Calculated properties

We ran PBEsol on In2Al3As4Sb in R3m and found that its mean atomic volume is 26 Å³/atom.

We ran PBEsol on cubic NiW₂ in Fm3̄m, No. 225 (remark: without LO-TO splitting) and found that its highest phonon wavenumber at q = 0 (without LO–TO splitting) is 187 cm-1.

We ran r2SCAN on a 2D sheet of InSbSeTe₂ (fixed BiSbSeTe₂ cell) (remark: doubtful) and found that its CBM depth below vacuum is 4.4 eV.

We ran PBE on rhombohedral PbZn₅ in R32, No. 155 and found that its ρ is 7.522 g/cm³, its mean NN distance is 2.697 Å, its lattice parameter a is 4.689 Å, its c is 18.58 Å and its mean distance between the lead site and the 6 closest atoms is 2.859 Å.

When monoclinic ordered AlTa₀.₅Nb₀.₅O₄ in Cm, No. 8 (+1.5% biaxial strain parallel to (001), zero out-of-plane strain) is calculated with WC, the E_strained − E_unstrained is 7.323 meV atom⁻¹ and the average of the two in-plane principal stresses (tension taken as positive) is 6.281 GPa.

We ran HSE06@PBE on orthorhombic barium hydride (BaH₂) in Pnma, No. 62 and found that its calculated lowest direct band-gap energy E_dir is 4.380 eV.

When Ba2ScNbO6 in Pmm2 (-1.2% biaxial strain in the (010) plane) is calculated with PBE (remark: doubtful), the effective mass of electrons is 0.82 m_0.

When a 2D sheet of WAsBr (both in-plane lattice constants changed by +1%) is calculated with HSE06@PBE, the calculated band gap E_g is 1.4 eV.